DFT results

Calculations on Ta4MoSe10 in Cm with r2SCAN+rVV10 yield a single-layer total magnetization of 1.77 μB per formula unit, a layer height h from lowest to highest nucleus of 3.39 Å, a strain ε of the layer when freed from the bulk of 0.0 %, a repeat distance per layer in the bulk of 6.47 Å and a minimum interlayer atom–atom distance of 3.66 Å.